Relaxed structures from a DFT study of Ni at the Σ11 (332)[1-10] symmetric tilt grain boundary in bcc Mo

They can include metastable forms and reference structures, such as a clean host or a free molecule. Learned potentials proposed many of the starting structures, and made any amorphous part.

A periodic cell (Mo151Ni), relaxed in r2SCAN with the first 24 atoms held:
152
Lattice="8.9117 5.225 0 -8.9117 5.225 0 0 0 25.9668" pbc="T T T"
Mo 0 1.098 0.653
Mo -4.456 6.323 0.653
Mo 0 6.323 0.653
Mo 4.456 6.323 0.653
Mo -6.684 4.911 0.96
Mo -2.228 4.911 0.96
Mo 2.228 4.911 0.96
Mo 6.684 4.911 0.96
Mo -4.456 3.46 1.868
Mo 0 3.46 1.868
Mo 4.456 3.46 1.868
Mo 0 8.685 1.868
Mo 0 0.848 24.099
Mo -4.456 6.073 24.099
Mo 0 6.073 24.099
Mo 4.456 6.073 24.099
Mo -2.228 2.299 25.007
Mo 2.228 2.299 25.007
Mo -2.228 7.524 25.007
Mo 2.228 7.524 25.007
Mo -4.456 3.711 25.314
Mo 0 3.711 25.314
Mo 4.456 3.711 25.314
Mo 0 8.936 25.314
Mo -2.229 2.023 2.459
Mo 2.227 2.023 2.458
Mo -2.229 7.248 2.458
Mo 2.227 7.248 2.459
Mo 0 0.579 3.155
Mo -4.456 5.803 3.155
Mo 0 5.803 3.156
Mo 4.456 5.802 3.155
Mo -6.684 4.391 3.793
Mo -2.228 4.391 3.794
Mo 2.227 4.39 3.792
Mo 6.685 4.39 3.792
Mo -4.457 2.957 4.502
Mo 0 2.957 4.5
Mo 4.455 2.956 4.5
Mo -0.001 8.182 4.501
Mo -2.226 1.53 5.153
Mo 2.231 1.53 5.154
Mo -2.227 6.755 5.154
Mo 2.23 6.755 5.153
Mo 0.002 0.098 5.831
Mo -4.456 5.322 5.831
Mo 0 5.324 5.832
Mo 4.456 5.32 5.83
Mo -2.227 3.895 6.504
Mo 2.228 3.893 6.505
Mo -2.226 9.118 6.505
Mo 2.229 9.119 6.504
Mo 0.005 2.465 7.175
Mo -4.453 7.694 7.172
Mo 0.001 7.69 7.175
Mo 4.46 7.69 7.175
Mo -6.677 6.258 7.865
Mo -2.232 6.259 7.864
Mo 2.229 6.253 7.86
Mo 6.686 6.253 7.858
Mo -4.454 4.84 8.505
Mo -0.008 4.835 8.509
Mo 4.458 4.823 8.504
Mo 0.015 10.059 8.51
Mo -2.232 3.4 9.21
Mo 2.236 3.389 9.225
Mo -2.228 8.615 9.223
Mo 2.238 8.624 9.211
Mo 0.007 1.983 9.841
Mo -0.001 7.208 9.841
Mo 4.46 7.191 9.838
Mo -4.454 7.202 9.864
Mo 2.231 5.747 10.548
Mo 6.688 5.747 10.546
Mo -6.627 5.797 10.611
Mo -2.276 5.797 10.609
Mo -4.452 4.331 11.109
Mo -0.01 4.325 11.091
Mo 4.462 4.296 11.103
Mo 0.018 9.548 11.092
Mo -2.24 2.909 12.063
Mo 2.247 8.134 12.061
Mo 2.199 2.815 12.206
Mo -2.19 8.044 12.204
Mo -0.012 1.485 12.323
Ni -4.452 6.636 12.31
Mo 0.017 6.709 12.323
Mo 4.457 6.721 12.327
Mo 4.453 4.125 13.593
Mo -4.457 4.174 13.603
Mo 0.007 4.162 13.611
Mo -0.007 9.388 13.611
Mo -6.64 5.601 13.918
Mo -2.27 5.6 13.921
Mo 2.231 5.581 13.995
Mo 6.68 5.58 13.992
Mo 0.01 1.806 14.822
Mo -4.456 7.015 14.76
Mo -0.012 7.031 14.82
Mo 4.457 7.014 14.828
Mo -2.231 3.23 15.414
Mo 2.24 3.207 15.42
Mo -2.241 8.434 15.418
Mo 2.229 8.455 15.414
Mo -4.456 4.677 16.113
Mo -0.008 4.666 16.116
Mo 4.456 4.651 16.11
Mo 0.008 9.892 16.115
Mo -6.675 6.074 16.749
Mo -2.237 6.075 16.748
Mo 2.226 6.067 16.755
Mo 6.684 6.067 16.756
Mo 0.003 2.277 17.46
Mo -4.455 7.509 17.459
Mo -0.003 7.503 17.46
Mo 4.457 7.501 17.456
Mo -2.229 3.698 18.11
Mo 2.228 3.699 18.113
Mo -2.228 8.925 18.112
Mo 2.226 8.923 18.111
Mo -4.456 5.124 18.789
Mo -0.002 5.123 18.791
Mo 4.455 5.123 18.792
Mo 0.003 10.348 18.791
Mo -2.228 1.325 19.462
Mo 2.229 1.322 19.463
Mo -2.23 6.546 19.464
Mo 2.227 6.55 19.463
Mo -4.456 2.748 20.135
Mo -0.002 2.747 20.136
Mo 4.455 2.745 20.133
Mo -0.001 7.972 20.137
Mo -6.684 4.174 20.815
Mo -2.228 4.174 20.814
Mo 2.227 4.173 20.817
Mo 6.684 4.172 20.816
Mo -0.001 0.369 21.466
Mo -4.458 5.593 21.466
Mo -0.002 5.594 21.466
Mo 4.454 5.592 21.465
Mo -2.228 1.798 22.174
Mo 2.228 1.798 22.174
Mo -2.228 7.023 22.174
Mo 2.228 7.023 22.174
Mo -4.457 3.205 22.812
Mo -0.002 3.204 22.814
Mo 4.455 3.203 22.814
Mo 0 8.429 22.814
Mo -6.685 4.649 23.508
Mo -2.228 4.65 23.508
Mo 2.227 4.65 23.508
Mo 6.683 4.65 23.508

A periodic cell (Mo151Ni), relaxed in r2SCAN with the first 24 atoms held:
152
Lattice="8.9117 5.225 0 -8.9117 5.225 0 0 0 25.9668" pbc="T T T"
Mo 0 1.098 0.653
Mo -4.456 6.323 0.653
Mo 0 6.323 0.653
Mo 4.456 6.323 0.653
Mo -6.684 4.911 0.96
Mo -2.228 4.911 0.96
Mo 2.228 4.911 0.96
Mo 6.684 4.911 0.96
Mo -4.456 3.46 1.868
Mo 0 3.46 1.868
Mo 4.456 3.46 1.868
Mo 0 8.685 1.868
Mo 0 0.848 24.099
Mo -4.456 6.073 24.099
Mo 0 6.073 24.099
Mo 4.456 6.073 24.099
Mo -2.228 2.299 25.007
Mo 2.228 2.299 25.007
Mo -2.228 7.524 25.007
Mo 2.228 7.524 25.007
Mo -4.456 3.711 25.314
Mo 0 3.711 25.314
Mo 4.456 3.711 25.314
Mo 0 8.936 25.314
Mo -2.229 2.005 2.452
Mo 2.226 2.003 2.452
Mo -2.229 7.229 2.454
Mo 2.226 7.228 2.451
Mo -0.002 0.558 3.159
Mo -4.457 5.783 3.159
Mo -0.001 5.784 3.158
Mo 4.455 5.784 3.159
Mo -6.684 4.36 3.795
Mo -2.227 4.36 3.795
Mo 2.229 4.361 3.795
Mo 6.683 4.361 3.795
Mo -4.459 2.919 4.497
Mo -0.001 2.922 4.499
Mo 4.453 2.921 4.499
Mo -0.002 8.147 4.5
Mo -2.226 1.486 5.16
Mo 2.227 1.487 5.157
Mo -2.228 6.713 5.157
Mo 2.226 6.71 5.159
Mo -0.004 0.049 5.831
Mo -4.456 5.274 5.829
Mo 0.004 5.273 5.83
Mo 4.455 5.275 5.826
Mo -2.225 3.837 6.504
Mo 2.231 3.84 6.512
Mo -2.234 9.066 6.512
Mo 2.222 9.062 6.506
Mo 0.011 2.404 7.178
Mo -4.456 7.631 7.169
Mo -0.01 7.63 7.177
Mo 4.456 7.62 7.165
Mo -6.687 6.189 7.86
Mo -2.228 6.189 7.858
Mo 2.229 6.181 7.878
Mo 6.679 6.181 7.877
Mo -4.456 4.742 8.485
Mo 0.011 4.764 8.505
Mo 4.455 4.758 8.51
Mo -0.011 9.99 8.505
Mo -2.227 3.308 9.199
Mo 2.226 8.533 9.199
Mo 2.279 3.34 9.258
Mo -2.28 8.565 9.257
Mo 0.005 1.887 9.799
Mo -4.457 7.082 9.786
Mo -0.01 7.113 9.799
Mo 4.454 7.09 9.796
Mo -6.675 5.653 10.621
Mo -2.236 5.653 10.622
Mo 2.241 5.587 10.733
Mo 6.675 5.589 10.734
Ni 4.459 4.093 10.964
Mo -4.457 4.202 11.003
Mo -0.006 4.21 11.011
Mo 0.007 9.435 11.01
Mo 0.014 1.483 12.291
Mo -4.452 6.719 12.263
Mo -0.002 6.707 12.291
Mo 4.461 6.654 12.252
Mo 2.265 2.9 12.514
Mo -2.25 8.121 12.513
Mo -2.217 2.853 12.566
Mo 2.232 8.077 12.563
Mo 4.463 4.288 13.424
Mo -4.445 4.276 13.524
Mo 0.018 4.285 13.533
Mo 0.002 9.511 13.532
Mo -6.669 5.717 14.063
Mo -2.225 5.718 14.064
Mo 2.243 5.7 14.068
Mo 6.685 5.7 14.065
Mo 0.017 1.922 14.784
Mo -0.002 7.147 14.785
Mo 4.463 7.133 14.761
Mo -4.449 7.166 14.764
Mo -2.222 3.312 15.417
Mo 2.249 3.323 15.41
Mo -2.233 8.549 15.409
Mo 2.238 8.538 15.415
Mo -4.449 4.745 16.114
Mo 0.007 4.745 16.123
Mo 4.463 4.757 16.107
Mo 0.007 9.97 16.122
Mo -6.675 6.155 16.762
Mo -2.226 6.155 16.761
Mo 2.235 6.157 16.766
Mo 6.688 6.157 16.765
Mo -4.45 7.581 17.447
Mo 0.007 2.352 17.454
Mo 0.005 7.578 17.453
Mo 4.461 7.579 17.452
Mo -2.224 3.767 18.117
Mo 2.236 3.767 18.116
Mo -2.226 8.991 18.116
Mo 2.234 8.993 18.117
Mo -4.451 5.188 18.793
Mo 0.004 5.187 18.794
Mo 4.459 5.185 18.787
Mo 0.004 10.412 18.795
Mo -2.225 1.379 19.469
Mo 2.232 1.382 19.468
Mo -2.226 6.607 19.467
Mo 2.231 6.605 19.47
Mo -4.454 2.792 20.134
Mo 0.002 2.795 20.136
Mo 4.458 2.794 20.136
Mo 0.001 8.019 20.135
Mo -6.682 4.216 20.819
Mo -2.227 4.216 20.818
Mo 2.23 4.216 20.817
Mo 6.685 4.216 20.817
Mo 0.001 0.402 21.47
Mo -4.455 5.627 21.469
Mo 0 5.627 21.471
Mo 4.456 5.626 21.471
Mo -2.227 1.827 22.174
Mo 2.229 1.827 22.175
Mo -2.226 7.052 22.174
Mo 2.229 7.052 22.175
Mo -4.456 3.224 22.815
Mo 0 3.224 22.815
Mo 4.456 3.225 22.814
Mo 0.001 8.449 22.814
Mo -6.683 4.665 23.508
Mo -2.228 4.665 23.509
Mo 2.228 4.665 23.51
Mo 6.684 4.664 23.51

A periodic cell (Mo152Ni), relaxed in r2SCAN with the first 24 atoms held:
153
Lattice="8.9117 5.225 0 -8.9117 5.225 0 0 0 25.9668" pbc="T T T"
Mo 0 1.098 0.653
Mo -4.456 6.323 0.653
Mo 0 6.323 0.653
Mo 4.456 6.323 0.653
Mo -6.684 4.911 0.96
Mo -2.228 4.911 0.96
Mo 2.228 4.911 0.96
Mo 6.684 4.911 0.96
Mo -4.456 3.46 1.868
Mo 0 3.46 1.868
Mo 4.456 3.46 1.868
Mo 0 8.685 1.868
Mo 0 0.848 24.099
Mo -4.456 6.073 24.099
Mo 0 6.073 24.099
Mo 4.456 6.073 24.099
Mo -2.228 2.299 25.007
Mo 2.228 2.299 25.007
Mo -2.228 7.524 25.007
Mo 2.228 7.524 25.007
Mo -4.456 3.711 25.314
Mo 0 3.711 25.314
Mo 4.456 3.711 25.314
Mo 0 8.936 25.314
Mo -2.228 2.03 2.444
Mo 2.226 2.03 2.44
Mo -2.229 7.254 2.445
Mo 2.228 7.255 2.445
Mo 0.001 0.587 3.142
Mo -4.456 5.814 3.142
Mo -0.003 5.811 3.137
Mo 4.46 5.811 3.138
Mo -6.683 4.407 3.769
Mo -2.229 4.402 3.771
Mo 2.229 4.401 3.77
Mo 6.685 4.403 3.769
Mo -4.456 2.973 4.476
Mo 0.002 2.97 4.48
Mo 4.453 2.97 4.48
Mo -0.002 8.198 4.478
Mo -2.221 1.549 5.128
Mo 2.23 1.552 5.128
Mo -2.228 6.775 5.127
Mo 2.23 6.774 5.107
Mo -0.001 0.122 5.802
Mo -4.453 5.346 5.804
Mo -0.007 5.34 5.795
Mo 4.467 5.341 5.794
Mo -6.68 3.937 6.467
Mo -2.23 3.916 6.467
Mo 2.231 3.911 6.47
Mo -2.224 9.14 6.468
Mo -0.003 7.725 7.128
Mo 4.467 7.724 7.128
Mo 0.006 2.49 7.152
Mo -4.452 7.714 7.152
Mo 2.231 6.306 7.738
Mo -6.681 6.299 7.822
Mo -2.229 6.282 7.824
Mo 6.693 6.282 7.824
Mo -0.014 4.856 8.447
Mo 4.479 4.856 8.447
Mo -4.442 4.871 8.48
Mo -0.002 10.095 8.479
Mo 2.235 8.709 9.145
Mo -2.226 3.413 9.173
Mo 2.233 3.437 9.186
Mo -2.219 8.638 9.174
Mo 0.014 2.009 9.822
Mo -4.459 7.234 9.822
Mo -0.009 7.248 9.789
Mo 4.475 7.249 9.791
Mo 2.234 5.948 10.221
Mo -2.197 5.788 10.537
Mo 6.665 5.788 10.534
Mo -6.678 5.79 10.556
Mo -4.444 4.325 11.082
Mo -0.024 4.326 11.06
Mo 4.492 4.326 11.061
Mo 0.002 9.549 11.081
Mo -2.238 2.908 12.019
Mo -2.206 8.133 12.018
Mo 2.233 8.167 12.002
Ni 2.234 4.85 12.239
Mo -0.075 1.428 12.325
Mo -4.373 6.657 12.326
Mo 0.099 6.684 12.32
Mo 4.364 6.683 12.32
Mo 2.232 2.543 12.586
Mo -4.432 4.125 13.629
Mo 0.054 4.146 13.64
Mo 4.411 4.147 13.643
Mo -0.02 9.349 13.629
Mo -6.68 5.51 14.012
Mo -2.192 5.53 13.992
Mo 6.655 5.534 13.998
Mo 2.23 5.74 14.355
Mo 0.009 1.782 14.849
Mo -4.459 7.006 14.849
Mo -0.031 7.024 14.871
Mo 4.491 7.024 14.873
Mo -2.202 3.198 15.446
Mo -2.249 8.421 15.448
Mo 2.232 3.189 15.491
Mo 2.229 8.466 15.461
Mo -4.442 4.65 16.149
Mo -0.013 4.642 16.179
Mo 4.473 4.641 16.179
Mo -0.007 9.875 16.15
Mo -6.682 6.05 16.799
Mo -2.231 6.053 16.795
Mo 6.691 6.051 16.794
Mo 2.229 6.068 16.878
Mo 0.003 2.26 17.496
Mo -4.454 7.484 17.496
Mo -0.009 7.495 17.504
Mo 4.471 7.495 17.502
Mo -2.227 3.685 18.152
Mo 2.229 3.677 18.165
Mo -2.226 8.909 18.152
Mo 2.229 8.921 18.161
Mo -4.455 5.111 18.823
Mo -0.007 5.109 18.837
Mo 4.466 5.109 18.837
Mo 0.002 10.336 18.824
Mo -2.226 1.312 19.494
Mo 2.229 1.313 19.501
Mo -2.229 6.537 19.496
Mo 2.229 6.544 19.508
Mo -4.454 2.739 20.168
Mo -0.003 2.735 20.165
Mo 4.459 2.735 20.166
Mo -0.002 7.964 20.169
Mo -6.683 4.169 20.846
Mo -2.23 4.164 20.843
Mo 2.229 4.163 20.847
Mo 6.687 4.164 20.844
Mo -0.001 0.362 21.487
Mo -4.456 5.586 21.488
Mo -0.002 5.585 21.491
Mo 4.457 5.585 21.491
Mo -2.227 1.792 22.194
Mo 2.229 1.793 22.196
Mo -2.227 7.017 22.195
Mo 2.229 7.018 22.196
Mo -4.456 3.2 22.826
Mo -0.002 3.2 22.827
Mo 4.457 3.2 22.828
Mo 0 8.426 22.827
Mo -6.684 4.646 23.524
Mo -2.228 4.645 23.524
Mo 2.227 4.645 23.526
Mo 6.683 4.645 23.524

A periodic cell (Mo152Ni), relaxed in r2SCAN with the first 24 atoms held:
153
Lattice="8.9117 5.225 0 -8.9117 5.225 0 0 0 25.9668" pbc="T T T"
Mo 0 1.098 0.653
Mo -4.456 6.323 0.653
Mo 0 6.323 0.653
Mo 4.456 6.323 0.653
Mo -6.684 4.911 0.96
Mo -2.228 4.911 0.96
Mo 2.228 4.911 0.96
Mo 6.684 4.911 0.96
Mo -4.456 3.46 1.868
Mo 0 3.46 1.868
Mo 4.456 3.46 1.868
Mo 0 8.685 1.868
Mo 0 0.848 24.099
Mo -4.456 6.073 24.099
Mo 0 6.073 24.099
Mo 4.456 6.073 24.099
Mo -2.228 2.299 25.007
Mo 2.228 2.299 25.007
Mo -2.228 7.524 25.007
Mo 2.228 7.524 25.007
Mo -4.456 3.711 25.314
Mo 0 3.711 25.314
Mo 4.456 3.711 25.314
Mo 0 8.936 25.314
Mo -2.23 2.006 2.436
Mo 2.228 2.005 2.434
Mo -2.228 7.232 2.434
Mo 2.227 7.239 2.434
Mo 0.003 0.563 3.148
Mo -4.459 5.786 3.148
Mo -0.001 5.791 3.143
Mo 4.455 5.791 3.143
Mo -6.684 4.373 3.78
Mo -2.23 4.37 3.778
Mo 2.228 4.368 3.76
Mo 6.688 4.368 3.779
Mo -4.457 2.933 4.478
Mo -0.01 2.925 4.471
Mo 4.464 2.926 4.47
Mo -0.003 8.159 4.477
Mo -2.231 1.495 5.127
Mo 2.23 1.493 5.137
Mo -2.223 6.718 5.128
Mo 2.23 6.744 5.128
Mo 0.006 0.06 5.817
Mo -4.459 5.284 5.818
Mo -0.005 5.295 5.789
Mo 4.462 5.293 5.789
Mo 2.228 3.878 6.4
Mo -2.234 3.847 6.478
Mo -2.221 9.072 6.479
Mo 2.227 9.095 6.48
Mo -0.017 2.409 7.12
Mo -4.434 7.634 7.119
Mo -0.004 7.648 7.151
Mo 4.466 7.648 7.152
Mo -2.22 6.184 7.827
Mo 6.678 6.183 7.827
Mo 2.23 6.264 7.798
Mo -6.683 6.211 7.869
Mo -0.012 4.783 8.449
Mo -4.463 4.766 8.485
Mo 4.472 4.783 8.45
Mo 0.01 9.991 8.485
Mo 2.231 3.494 8.898
Mo -2.2 3.319 9.2
Mo -2.249 8.544 9.199
Mo 2.231 8.546 9.233
Mo -0.042 1.846 9.743
Mo -4.41 7.071 9.742
Mo -0.003 7.069 9.768
Mo 4.464 7.068 9.768
Mo -2.206 5.638 10.627
Mo 6.667 5.638 10.63
Mo 2.23 5.678 10.61
Ni 2.232 2.255 10.851
Mo -4.36 4.115 11
Mo 0.104 4.155 10.99
Mo 4.355 4.152 10.989
Mo -0.089 9.341 11.001
Mo -6.678 5.193 11.36
Mo 0.069 1.495 12.302
Mo -4.515 6.72 12.301
Mo -0.021 6.683 12.3
Mo 4.482 6.684 12.299
Mo -2.19 2.839 12.606
Mo -2.253 8.067 12.611
Mo 2.234 8.06 12.655
Mo 2.232 3.038 13.013
Mo -4.461 4.301 13.54
Mo 0.019 9.525 13.54
Mo -0.025 4.313 13.564
Mo 4.493 4.313 13.563
Mo -2.251 5.713 14.097
Mo 6.717 5.716 14.095
Mo 2.233 5.761 14.114
Mo -6.677 5.712 14.168
Mo -0.015 1.921 14.846
Mo -4.431 7.146 14.846
Mo -0.004 7.156 14.817
Mo 4.472 7.156 14.814
Mo -2.228 3.323 15.461
Mo -2.215 8.547 15.46
Mo 2.233 8.543 15.472
Mo 2.233 3.336 15.552
Mo -4.451 4.75 16.161
Mo -0.006 4.76 16.166
Mo 4.473 4.761 16.165
Mo 0.005 9.976 16.161
Mo -6.679 6.156 16.833
Mo -2.222 6.162 16.812
Mo 2.232 6.173 16.82
Mo 6.687 6.162 16.812
Mo -0.005 2.358 17.509
Mo -4.442 7.581 17.508
Mo 0.004 7.584 17.492
Mo 4.46 7.584 17.491
Mo -2.227 3.772 18.156
Mo 2.232 3.777 18.171
Mo -2.223 8.997 18.155
Mo 2.231 8.997 18.163
Mo -4.45 5.19 18.83
Mo 0.001 5.194 18.833
Mo 4.46 5.193 18.832
Mo -0.002 10.414 18.829
Mo -2.23 1.385 19.504
Mo 2.23 1.384 19.509
Mo -2.224 6.61 19.505
Mo 2.229 6.615 19.506
Mo -4.455 2.797 20.166
Mo -0.002 2.796 20.169
Mo 4.459 2.796 20.169
Mo 0 8.022 20.165
Mo -6.683 4.22 20.847
Mo -2.227 4.219 20.846
Mo 2.229 4.221 20.848
Mo 6.685 4.22 20.845
Mo -0.002 0.404 21.492
Mo -4.456 5.628 21.492
Mo 0 5.63 21.491
Mo 4.455 5.63 21.491
Mo -2.228 1.83 22.195
Mo 2.228 1.83 22.196
Mo -2.228 7.054 22.196
Mo 2.229 7.055 22.196
Mo -4.456 3.227 22.828
Mo 0 3.226 22.829
Mo 4.456 3.227 22.829
Mo -0.001 8.451 22.829
Mo -6.685 4.663 23.525
Mo -2.228 4.665 23.523
Mo 2.227 4.665 23.525
Mo 6.683 4.665 23.523

A periodic cell (Mo151Ni), relaxed in r2SCAN with the first 24 atoms held:
152
Lattice="8.9117 5.225 0 -8.9117 5.225 0 0 0 25.9668" pbc="T T T"
Mo 0 1.098 0.653
Mo -4.456 6.323 0.653
Mo 0 6.323 0.653
Mo 4.456 6.323 0.653
Mo -6.684 4.911 0.96
Mo -2.228 4.911 0.96
Mo 2.228 4.911 0.96
Mo 6.684 4.911 0.96
Mo -4.456 3.46 1.868
Mo 0 3.46 1.868
Mo 4.456 3.46 1.868
Mo 0 8.685 1.868
Mo 0 0.848 24.099
Mo -4.456 6.073 24.099
Mo 0 6.073 24.099
Mo 4.456 6.073 24.099
Mo -2.228 2.299 25.007
Mo 2.228 2.299 25.007
Mo -2.228 7.524 25.007
Mo 2.228 7.524 25.007
Mo -4.456 3.711 25.314
Mo 0 3.711 25.314
Mo 4.456 3.711 25.314
Mo 0 8.936 25.314
Mo -2.23 2.004 2.45
Mo 2.228 2.005 2.451
Mo -2.229 7.232 2.455
Mo 2.227 7.229 2.452
Mo 0.001 0.56 3.159
Mo -4.458 5.785 3.156
Mo -0.001 5.785 3.156
Mo 4.453 5.785 3.159
Mo -6.682 4.362 3.792
Mo -2.227 4.367 3.793
Mo 2.227 4.363 3.792
Mo 6.684 4.364 3.785
Mo -4.46 2.926 4.494
Mo 0.001 2.926 4.493
Mo 4.454 2.925 4.495
Mo -0.002 8.149 4.495
Mo -2.228 1.494 5.15
Mo 2.237 1.492 5.163
Mo -2.229 6.715 5.153
Mo 2.219 6.717 5.164
Mo -0.001 0.053 5.819
Mo -4.453 5.278 5.828
Mo -0.002 5.279 5.828
Mo 4.455 5.278 5.82
Mo -2.228 3.827 6.494
Mo 2.233 3.844 6.5
Mo -2.229 9.072 6.494
Mo 2.22 9.069 6.502
Mo 0.004 2.407 7.162
Mo -4.419 7.649 7.18
Mo -0.038 7.649 7.179
Mo 4.455 7.633 7.163
Mo -6.679 6.197 7.857
Mo -2.23 6.186 7.867
Mo 2.22 6.197 7.859
Mo 6.683 6.159 7.859
Mo -4.464 4.769 8.486
Mo 0.009 4.769 8.487
Mo 4.464 4.773 8.496
Mo -0.008 9.999 8.497
Mo -2.228 3.333 9.19
Mo 2.248 3.317 9.214
Mo 2.205 8.543 9.213
Ni -2.226 8.569 9.199
Mo -0.001 1.893 9.788
Mo -4.455 7.091 9.776
Mo -0.004 7.091 9.776
Mo 4.454 7.118 9.787
Mo 2.255 5.612 10.65
Mo -2.226 5.691 10.595
Mo 6.682 5.715 10.618
Mo -6.71 5.613 10.652
Mo -4.451 4.201 11
Mo -0.004 4.202 10.999
Mo 4.577 4.183 10.962
Mo -0.121 9.409 10.963
Mo 0.006 1.469 12.279
Mo -4.459 6.701 12.265
Mo 0.013 6.702 12.266
Mo 4.459 6.694 12.279
Mo -2.219 2.872 12.568
Mo 2.238 2.877 12.551
Mo -2.221 8.074 12.568
Mo 2.232 8.101 12.552
Mo -4.447 4.284 13.533
Mo 0.01 4.284 13.534
Mo 4.443 4.283 13.514
Mo 0.032 9.508 13.515
Mo -6.672 5.709 14.081
Mo -2.219 5.713 14.068
Mo 2.234 5.709 14.081
Mo 6.693 5.702 14.058
Mo 0.008 1.918 14.781
Mo -4.45 7.147 14.78
Mo 0.009 7.147 14.78
Mo 4.464 7.143 14.781
Mo -2.22 3.315 15.424
Mo 2.233 3.315 15.426
Mo -2.22 8.546 15.411
Mo 2.238 8.54 15.426
Mo -4.446 4.744 16.125
Mo 0.005 4.745 16.125
Mo 4.465 4.744 16.119
Mo 0.006 9.97 16.119
Mo -6.678 6.154 16.773
Mo -2.222 6.155 16.768
Mo 2.234 6.154 16.772
Mo 6.69 6.154 16.768
Mo 0.006 2.351 17.458
Mo -4.448 7.578 17.454
Mo 0.004 7.578 17.454
Mo 4.462 7.577 17.457
Mo -2.222 3.766 18.124
Mo 2.233 3.766 18.122
Mo -2.223 8.99 18.121
Mo 2.233 8.991 18.122
Mo -4.451 5.186 18.8
Mo 0.004 5.186 18.799
Mo 4.461 5.185 18.798
Mo 0.004 10.41 18.798
Mo -2.225 1.379 19.473
Mo 2.231 1.38 19.473
Mo -2.225 6.606 19.473
Mo 2.23 6.606 19.473
Mo -4.454 2.793 20.14
Mo 0.002 2.792 20.14
Mo 4.458 2.793 20.139
Mo 0.002 8.018 20.14
Mo -6.682 4.215 20.823
Mo -2.226 4.214 20.822
Mo 2.23 4.215 20.822
Mo 6.686 4.215 20.821
Mo 0.001 0.401 21.472
Mo -4.455 5.626 21.472
Mo 0.001 5.626 21.473
Mo 4.456 5.626 21.472
Mo -2.227 1.826 22.177
Mo 2.229 1.827 22.177
Mo -2.227 7.052 22.177
Mo 2.229 7.051 22.177
Mo -4.456 3.223 22.817
Mo 0 3.223 22.817
Mo 4.457 3.224 22.816
Mo -0.001 8.449 22.816
Mo -6.684 4.664 23.509
Mo -2.228 4.664 23.51
Mo 2.228 4.664 23.51
Mo 6.683 4.664 23.51
